{"compound": "monoclinic GeSi₂O₆", "space_group": "C2, monoclinic", "method": "RPBE", "calculated E_gap [eV]": 5.14}